With r2SCAN, we obtain for Sc4SiTe3 (I4/mmm, No. 139) an average partial charge on scandium by Bader partitioning of 1.55 e, an average partial charge on silicon by Bader partitioning of -1.98 e and an average partial charge on tellurium by Bader partitioning of -1.41 e.